Calculated properties

Calculations on Mo3S4 (space group R-3) with r2SCAN meta-GGA yield an electron phonon coupling lambda of 1.32, a three lowest branches share of lambda of 25 %, a superconducting temperature of 16 K, a superconducting temperature anisotropic of 16 K, a superconducting temperature by McMillan's formula of 16 K and a superconducting temperature by Allen and Dynes formula of 17 K. As measured, Mo3S4 (R-3) has a superconducting temperature of 1.6 K (PbMo6S8 type).